Th₂SiCl₂ (space group P3̄m1) by r2SCAN+D4 → shear modulus 18 GPa, Young's modulus 45 GPa
La₃NiIr₂ (space group Cmcm) by r2SCAN → density 10.02 g/cm³, energy above competing phases 23 meV/atom, cohesive energy 5.74 eV/atom, states at Fermi level 0.50 per eV per atom
Ge3AsTe6 (space group P21/m) by r2SCAN+rVV10 → density 6.08 g/cm³, energy above competing phases 81 meV/atom, cohesive energy 2.99 eV/atom, states at Fermi level 0.29 per eV per atom
NaTl3Se4 (space group P4/mcc), (110) surface by r2SCAN+rVV10 (remark: about 1.3 eV more on a face of like energy) → semilocal ionisation energy 4.75 eV, semilocal electron affinity 3.73 eV